DFT results

r²SCAN molecular dynamics gives the recoil ejection of W from the surface of initially clean W(110) with 4.7 O atoms added per nm² (kick along the outward normal to the W atom, which has 10 W-W and 2 W-O bonds to the surface and lies 1.15 Å below the highest atom, 0.85 nm² cell at 0 K) (remark: not checked against measurements; the free atom's calculated spin isn't the real one's) an estimated outward kinetic energy of the ejected W atom after a recoil of 12.58 eV of 0.23 eV, an estimated outward kinetic energy of the ejected W atom after a recoil of 13.27 eV of 0.96 eV and an estimated outward kinetic energy of the ejected W atom after a recoil of 15.66 eV of 3.27 eV.